| Formula | Case | Theory | Remark | IR intensity gain per cell, expressed as a single line of equal peak height [km/mol] |
|---|---|---|---|---|
| Ir(111) + 1/4 ML O (fcc hollows, 2×2) | gain peak (mostly the bend of CH bonded to two C and Ru; the higher in wavenumber of 2 such) in the infrared difference spectrum (after less before, reacting groups only, field normal to the surface, 20 cm-1 line width) of the step Ru(EtCp)2 → C14H17Ru* + H* (Ru(EtCp)2 dissociates at a C-H bond of an ethyl's CH3), 1.0 nm² cell | r²SCAN+rVV10 | not checked against measurements; the product may have lower forms | 2.1 |
| Si(111) with a full monolayer of OH groups in on-top sites | gain peak (mostly the symmetric C-H stretch of CH3 bonded to Si) in the infrared difference spectrum (after less before, reacting groups only, field normal to the surface, 20 cm-1 line width) of the step O-H* + SiMe3(NMe2) → O-SiMe3* + HNMe2, 1.2 nm² cell | r²SCAN+rVV10 | not checked against measurements; an idealized termination; the product may have lower forms | 9.7 |
| adsorbate-free Ag(111) | gain peak (mostly the antisymmetric C-H stretch of CH3 bonded to Si) in the infrared difference spectrum (after less before, reacting groups only, field normal to the surface, 20 cm-1 line width) of the step SiMe3(NMe2) → SiMe3* + NMe2*, 1.2 nm² cell | r²SCAN+rVV10 | not checked against measurements; the product may have lower forms | 20 |
| H-terminated Ge(100)-(2×1) (one H per dimer atom) | gain peak (mostly the C-H stretch of CH2 bonded to C and N; the lower in wavenumber of 2 such) in the infrared difference spectrum (after less before, reacting groups only, field normal to the surface, 20 cm-1 line width) of the step Ge-H* + Hf(NEtMe)4 → Ge-NEtMe* + HfH(NEtMe)3, 1.3 nm² cell | r²SCAN+rVV10 | not checked against measurements; the product may have lower forms | 1.2 |
| a-InGaZnO$_{4}$ terminated by OH at an areal density of 6.9 nm⁻² | gain peak (mostly the symmetric C-H stretch of CH3 bonded to C) in the infrared difference spectrum (after less before, reacting groups only, field normal to the surface, 20 cm-1 line width) of the step O-H* + ZnEt2 → O-ZnEt* + C2H6, 1.2 nm² cell | r²SCAN+rVV10 | not checked against measurements; one small patch, and a learned potential made the glass; noisy force constants; the product may have lower forms | 4.4 |
| α-cristobalite SiO$_{2}$(101) with a single-silanol density of 4.9 nm⁻² | gain peak (mostly the O-H stretch of hydrogen-bonded OH bonded to Si; the higher in wavenumber of 2 such) in the infrared difference spectrum (after less before, reacting groups only, field normal to the surface, 20 cm-1 line width) of the step O-H* + RuCpEt(CO)2 → O-Ru(C5H5)(CO)2* + C2H6, 1.6 nm² cell | r²SCAN+rVV10 | not checked against measurements; the product may have lower forms | 5.6 |
| amorphous Si3N4 with 4.3 NH2 and 4.3 NH per nm² | gain peak (mostly the scissor of NH2 bonded to Si) in the infrared difference spectrum (after less before, reacting groups only, field normal to the surface, 20 cm-1 line width) of the step N-H* + HfCl4 → N-HfCl3* + HCl, 1.2 nm² cell | r²SCAN+rVV10 | not checked against measurements; one small patch, and a learned potential made the glass; the product may have lower forms | 25 |
| OH/H-terminated GaAs(110) (one OH on each surface Ga, one H on each surface As) | gain peak (mostly the umbrella of CH3 bonded to Si) in the infrared difference spectrum (after less before, reacting groups only, field normal to the surface, 20 cm-1 line width) of the step O-H* + SiMe3(NMe2) → O-SiMe3* + HNMe2, 1.4 nm² cell | r²SCAN+rVV10 | not checked against measurements; the product may have lower forms | 12 |